DFT results

InAlN2 [R3m], (11-20) surface, 6.7 Å film by PBEsol+D3 → electron affinity (EA) 4.3 eV
Ga6TeSe5, atomically thin sheet by DFT (PBEsol) (remark: doubtful) → electron affinity (EA) 3.7 eV